At the r2SCAN+rVV10 level, Nb (110) on a LaScO$_3$ (100) substrate shows a shortest distance across of 2.15 Å and an interface dipole of 2.31 eV.

At the r2SCAN+rVV10 level, I4/mcm CuAl2(110) on P63/mmc BaAgSb(0001) shows a shortest distance across of 2.90 Å and an interface dipole of 3.13 eV.

According to r2SCAN+rVV10, R3m GeTe(11-20) on R-3m CuGaO2(01-12) has a work of separation of 0.670 J/m², a shortest distance across of 2.09 Å and an interface dipole of 0.216 eV.

According to r2SCAN+rVV10 with HSE06 band edges, the Sb$_2$Te$_3$ (0001)/B (10$\bar{1}$1) heterojunction has a valence offset (film less substrate) of -0.221 eV and a conduction offset (film less substrate) of -2.06 eV.